Simulation summary

Calculations on the complex formed by interstitial hydrogen and substitutional scandium on the hafnium site (H_i–Sc_Hf) in polar orthorhombic HfO2 (#29) (-1 charge state, S = 1/2, symmetry close to C1) with hybrid DFT (HSE06) (remark: this charge is never the stable one; the electron may be partly the host's own) yield a net spin magnetization summed over all H sites of 0.26 electrons, a net spin magnetization summed over all Hf sites of 0.42 electrons, a net spin magnetization summed over all O sites of 0.32 electrons and a net spin magnetization summed over all Sc sites of 0.00 electrons. Calculations on the complex formed by interstitial hydrogen and substitutional silicon on the zirconium site (H_i–Si_Zr) in monoclinic ZrO2 (0 charge state, S = 1/2, symmetry close to C1) with DD-PBE0 on HSE06 geometries (remark: this charge is never the stable one) yield a net spin magnetization summed over all H sites of 0.23 electrons, a net spin magnetization summed over all O sites of 0.35 electrons, a net spin magnetization summed over all Si sites of 0.39 electrons and a net spin magnetization summed over all Zr sites of 0.03 electrons. With hybrid DFT (HSE06), we obtain for the complex formed by interstitial hydrogen and substitutional tungsten on the hafnium site (H_i–W_Hf) in ordered Hf0.5Zr0.5O2 (#7) (polar orthorhombic polymorph, (001) planes occupied alternately by hafnium and zirconium, defect with net charge -2, electron spin 1/2 and symmetry close to C1) a net spin magnetization summed over all H sites of 0.03 electrons, a net spin magnetization summed over all Hf sites of 0.00 electrons, a net spin magnetization summed over all O sites of 0.17 electrons, a net spin magnetization summed over all W sites of 0.79 electrons and a net spin magnetization summed over all Zr sites of 0.01 electrons. Calculations on the complex formed by interstitial hydrogen and substitutional scandium on the magnesium site (H_i–Sc_Mg) in rock-salt MgO (charge state +1, total spin 1/2, approximate point group C3v) with DD-PBE0 on HSE06 geometries (remark: this charge is never the stable one) yield a net spin magnetization summed over all H sites of 0.47 electrons, a net spin magnetization summed over all Mg sites of 0.01 electrons, a net spin magnetization summed over all O sites of 0.47 electrons and a net spin magnetization summed over all Sc sites of 0.04 electrons.